- MgSc4Ir2Cu (space group R-3m): HISS average DOS within approximately ±0.4 eV of the Fermi level 0.503 states/eV per atom